First-principles data

gaseous Ru(CH3N(CH3)NH)F4 by ωB97M-V//ωB97X-D3(BJ) (remark: the quartet is spin-contaminated, so the true gap may be twice this; spin-contaminated; a ground state's spin is unsure) → energy of the quartet relative to the doublet 10.4 kJ/mol